GeO₂ glass, one triplet O2 molecule, at one cell's bottleneck, in a ring of 7 Ge and 7 O atoms, centred 2.33 Å from the nearest atom of the undisturbed glass, closest contact O to O 2.65 Å, at the transition state by r2SCAN+rVV10 (remark: a learned potential made the glass; the search can miss sites where the gas takes an electron or reacts) => q_Bader(molecule) -0.03 e, fraction of the free-molecule spin retained on the molecule 0.99, molecular bond length d 1.225 Å, maximum displacement d_max of any glass atom 0.46 Å, glass strain energy 0.19 eV
GeSe₂ glass, one CO molecule, guest stationary in the most stable position of one cell, its centre 3.2 Å from the nearest atom of the empty glass, nearest guest–host pair C–Se at 3.22 Å by r2SCAN+rVV10 (remark: a learned potential made the glass) => q_Bader(molecule) -0.08 e, molecular bond length d 1.140 Å, maximum displacement d_max of any glass atom 0.23 Å, glass strain energy 0.04 eV